Simulation summary

* bare Ru(0001) slab, reaction CoCp(CO)2 → C7H4CoO2* + H* (by C-H scission; CoCp(CO)2 = dicarbonyl(cyclopentadienyl)cobalt) at a full inhibitor layer of (dimethylamino)trimethylsilane (bound by SiMe3(NMe2) → SiC5H14N* + ½ H2; 1.9 per nm²), 1.57 nm² supercell, gas pressure 10 Pa: transition-state theory on rev-vdW-DF2//r2SCAN+rVV10 (remark: not checked against measurements; from a constrained structure, not a true saddle; the inhibitors move aside, over an unknown barrier; the rate leaves out the wait in a deeper state, so may be far too fast; the top may be a constrained point on the way into the layer; with estimated vibrations) log10 of the net rate per site in s⁻¹ at 150 °C, ignoring competing reactions -9.9, log10 of the net rate per site in s⁻¹ at 250 °C, ignoring competing reactions -8.3, log10 of the net rate per site in s⁻¹ at 350 °C, ignoring competing reactions -7.1
* wurtzite GaN [P63mc], interstitial P, with the pure elements as reservoirs: DFT-HSE06 (remark: a lower state may be missing; the guest may have taken a host atom's site; an unsure finite-size correction; not checked against measurements) defect formation energy at the valence band maximum (q = +5) -0.43 eV
* Cr–Tc pair (neutral atoms, isolated), pair energy minus the sum of the isolated-atom energies, lowest state found: scalar-relativistic r2SCAN (remark: not checked against measurements; r2SCAN's free Tc atom has a configuration that isn't the lowest in CCSD(T)) interatomic potential energy U(r) at r = 1.5 Å 2.475 eV, interatomic potential energy U(r) at r = 1.6 Å 0.108 eV, interatomic potential energy U(r) at r = 1.8 Å -1.462 eV
* alpha-quartz SiO2, pair made of B replacing Si and an interstitial H atom, charge -1, spin 1/2, about C1 symmetry, nucleus: O with 2 Si at 1.61 Å, 2.43 Å from the atom with the most spin: DFT-HSE06 (remark: this charge is never the stable one) isotropic part of the ¹⁷O hyperfine tensor -12.7 MHz, ¹⁷O axial hyperfine parameter b with A∥ = a + 2b -3.61 MHz, ¹⁷O quadrupole coupling constant -5.46 MHz, asymmetry parameter of the electric-field-gradient (EFG) tensor 0.19, Voronoi atomic spin population ρ 0.020 electrons, s-orbital spin population in the atom's PAW sphere 0.002 electrons
* amorphous InGaZnO_x (In/Ga/Zn molar ratio 1/3/6), O atom (bonded to 1 In, 1 Ga and 1 Zn at 1.85 to 2.12 Å), quenched sample no. 3, free of defects: r2SCAN with semicore states (remark: such values missed their lab check; a learned potential made the glass) ¹⁷O NMR quadrupolar coupling parameter C_Q 5.68 MHz
* amorphous oxide of In and Zn in the atomic ratio 1:1, O atom (bonded to 2 In and 2 Zn; 3.74 Å from the defect) at interstitial H (charge -1; as a hydroxyl; nearest metals In at 2.6 Å, In at 2.7 Å, In at 2.7 Å, Zn at 2.9 Å and Zn at 3.1 Å): LAK on r2SCAN geometries (remark: such values missed their lab check; a learned potential made the glass; metals trap two of the electrons, and in HSE06 such forms are almost never as stable as charge +1; includes a lasting rearrangement of the glass) ¹⁷O NMR quadrupolar coupling parameter C_Q 1.92 MHz
* O vacancy near an interface of the HfO2/SiO2/Si(001) stack, 0.3 Å into the Si from interface 1, the upper (001) face of Si against SiO2, total charge 0, reaction: Si-Si + NH3 → Si-NH2 + H-Si: HISS + transition-state theory with a kT/h prefactor (remark: one path at one site in one model; not checked against measurements) order of magnitude, log10(k/s⁻¹), of the forward rate with zero-point vibrational energy correction at 125 °C -36.4, order of magnitude, log10(k/s⁻¹), of the forward rate with zero-point vibrational energy correction at 400 °C -16.0, log10 k_−1 (k_−1 in s⁻¹, reverse step, ZPE-corrected) at 125 °C -5.7, log10 k_−1 (k_−1 in s⁻¹, reverse step, ZPE-corrected) at 400 °C 2.1
* gaseous Ta(NtBu)(NH2)3, name: triamido(tert-butylimido)tantalum: ωB97M-V//ωB97X-D3(BJ) N 2p weight in the hole orbital created by vertical ionization 65 %, Ta 5d weight in the hole orbital created by vertical ionization 18 %, C 2p weight in the hole orbital created by vertical ionization 10 %, root-mean-square radius of the orbital emptied on vertical ionisation 1.7 angstrom